First-principles data

- C12H14N4O4Zn (C2/c): hybrid DFT (HSE06) theoretical lowest direct bandgap 4.71 eV, theoretical band gap with SOC 4.68 eV
- Hf2Zr3In3 (Immm): DFT (r2SCAN) V/N 22.1 Å³ per atom
- Tl3Sc2PuTe6 (C2/m): r2SCAN+rVV10 density-of-states mass of conduction electrons 14 m_0, conduction band effective density of states Nc at 300 K 1.3e+21 cm⁻³, energy separation to the next conduction band of the same spin 0.00 eV, mh* 0.47 m_0, mh* (DOS) 0.52 m_0, 300 K effective density of valence-band states NV 9.5e+18 cm⁻³
- Sc2Mo4Ni3C3 (C2/c): DFT (r2SCAN) spontaneous magnetization 0.11 T, spin polarization P at the Fermi energy 0.0 %
- ScAgGa6 (Cmmm): DFT (r2SCAN) Bader partial charge averaged over Sc sites 1.44 e, Bader partial charge averaged over Ag sites -0.43 e, Bader partial charge averaged over Ga sites -0.17 e
- Ba5O(PO4)3 (P6_3/m): DFT (r2SCAN) principal component of the electric field gradient at the phosphorus site 0.44 ×10²¹ V/m², asymmetry parameter of the electric field gradient at P 0.29
- Cu2FeTi3(PO4)6 (P1): r2SCAN+U Fe atomic magnetic moment μ(Fe) 4.02 μ_B
- Mg8In3 (C2/m): DFT (r2SCAN) real part of the relative permittivity at 633 nm -34, imaginary permittivity ε″ at 633 nm 19